{"compound": "orthorhombic Hf2InO4N", "space_group": "Cmcm, orthorhombic", "method": "HSE06", "calculated smallest valence-to-conduction band separation at the same k-point [eV]": 4.64}